Computed values

- WMo2S4Te2 in Cm, no. 8, +2% uniaxial strain along [010]: PET-OMat-S+D3(BJ) (machine-learned potential) (remark: without LO-TO splitting) ω_max(Γ) 428 1/cm
- Cd8SeTe7 in P-4m2, no. 115: PBEsol (remark: without LO-TO splitting) ω_max(Γ) 169 1/cm